At the r2SCAN level, Cu3VO6 in Cmc2_1 shows a mean Bader charge (Cu) of 1.28 e, a mean Bader charge (V) of 2.25 e and a mean Bader charge (O) of -1.02 e.
At the r2SCAN+rVV10 level, Cs2SnICl3 in I4mm shows a mean Bader charge (Cs) of 0.86 e, a mean Bader charge (Sn) of 1.28 e, a mean Bader charge (I) of -0.73 e and a mean Bader charge (Cl) of -0.76 e.
According to r2SCAN+rVV10, Fr2PdPo2 in Immm has a mean Bader charge (Fr) of 0.72 e, a mean Bader charge (Pd) of -0.31 e and a mean Bader charge (Po) of -0.57 e.
According to r2SCAN, Fe5Ni2Pt in I4/mmm has a mean Bader charge (Fe) of 0.39 e, a mean Bader charge (Ni) of -0.35 e and a mean Bader charge (Pt) of -1.28 e.
At the r2SCAN+rVV10 level, Bi2AsSe in P2/c shows a mean Bader charge (Bi) of 0.68 e, a mean Bader charge (As) of -0.62 e and a mean Bader charge (Se) of -0.75 e.
According to r2SCAN+rVV10, Li3TlPa2Se6 in C2/m has a mean Bader charge (Li) of 0.91 e, a mean Bader charge (Tl) of 0.49 e, a mean Bader charge (Pa) of 2.08 e and a mean Bader charge (Se) of -1.23 e.
According to r2SCAN+rVV10, Ba2Mg2P3 in C2/m has a mean Bader charge (Ba) of 1.32 e, a mean Bader charge (Mg) of 1.59 e and a mean Bader charge (P) of -1.94 e.
At the r2SCAN level, LiPd3Ga in Cmcm shows a mean Bader charge (Li) of 0.85 e, a mean Bader charge (Pd) of -0.46 e and a mean Bader charge (Ga) of 0.54 e.
At the r2SCAN level, Na4Sc3NpS8 in R-3m shows a mean Bader charge (Na) of 0.86 e, a mean Bader charge (Sc) of 1.88 e, a mean Bader charge (Np) of 1.88 e and a mean Bader charge (S) of -1.37 e.
At the r2SCAN level, SrCu2S2 in I41/amd shows a mean Bader charge (Sr) of 1.55 e, a mean Bader charge (Cu) of 0.37 e and a mean Bader charge (S) of -1.14 e.
According to r2SCAN, PdCu5Au6 in Cmmm has a mean Bader charge (Pd) of -0.04 e, a mean Bader charge (Cu) of 0.37 e and a mean Bader charge (Au) of -0.30 e.
According to r2SCAN, RhNb3Se6 in P6_322 has a mean Bader charge (Rh) of 0.28 e, a mean Bader charge (Nb) of 1.39 e and a mean Bader charge (Se) of -0.74 e.
At the r2SCAN level, bismuth metaphosphate (BiP3O9) in P2_1/c shows a mean Bader charge (Bi) of 2.26 e, a mean Bader charge (P) of 3.89 e and a mean Bader charge (O) of -1.55 e.
According to r2SCAN, Ag13Au2 in P-1 has a mean Bader charge (Ag) of 0.05 e and a mean Bader charge (Au) of -0.34 e.
At the r2SCAN level, TlBiHgF6 in P-31c shows a mean Bader charge (Tl) of 0.92 e, a mean Bader charge (Bi) of 2.24 e, a mean Bader charge (Hg) of 1.33 e and a mean Bader charge (F) of -0.75 e.
At the r2SCAN level, MnSc2Se2S2 in Cm shows a mean Bader charge (Mn) of 1.25 e, a mean Bader charge (Sc) of 1.82 e, a mean Bader charge (Se) of -1.18 e and a mean Bader charge (S) of -1.28 e.
According to r2SCAN+U+rVV10, RbTl2MnI6 in P1 has a mean Bader charge (Rb) of 0.83 e, a mean Bader charge (Tl) of 0.63 e, a mean Bader charge (Mn) of 1.19 e and a mean Bader charge (I) of -0.55 e.
According to r2SCAN, LiAgTcF6 in P-31c has a mean Bader charge (Li) of 0.92 e, a mean Bader charge (Ag) of 0.86 e, a mean Bader charge (Tc) of 2.40 e and a mean Bader charge (F) of -0.70 e.
At the r2SCAN level, Cr2PdC in R3m shows a mean Bader charge (Cr) of 1.13 e, a mean Bader charge (Pd) of -0.67 e and a mean Bader charge (C) of -1.59 e.
According to r2SCAN, TiV5Mn4 in P4/mmm has a mean Bader charge (Ti) of 0.68 e, a mean Bader charge (V) of 0.37 e and a mean Bader charge (Mn) of -0.63 e.
At the r2SCAN level, PbCd(BO3)2 in R-3 shows a mean Bader charge (Pb) of 2.25 e, a mean Bader charge (Cd) of 1.44 e, a mean Bader charge (B) of 2.41 e and a mean Bader charge (O) of -1.42 e.
According to r2SCAN+rVV10, AsS5Cl in P1 has a mean Bader charge (As) of 0.98 e, a mean Bader charge (S) of -0.10 e and a mean Bader charge (Cl) of -0.48 e.
According to r2SCAN, La4Zn2N in C2/m has a mean Bader charge (La) of 1.05 e, a mean Bader charge (Zn) of -1.20 e and a mean Bader charge (N) of -1.80 e.
At the r2SCAN+U level, In2PuO6 in P4_2/mnm shows a mean Bader charge (In) of 2.03 e, a mean Bader charge (Pu) of 2.73 e and a mean Bader charge (O) of -1.13 e.